Simulation summary

DFT (PBEsol) run on α-cristobalite SiO2(101) surface with 4.9 single silanol groups per nm², band of the O-H stretch of weakly hydrogen-bonded OH bonded to Si (one mode per cell) at the reacting site after the step O-H* + Hf(OiPr)4 → O-Hf(OiPr)3* + iPrOH, in-plane cell area of 1.6 nm² (remark: such values missed their lab check in r2SCAN+rVV10; another conformer than in r2SCAN+rVV10; the product may have lower forms) finished: harmonic frequency ω = 3509 cm⁻¹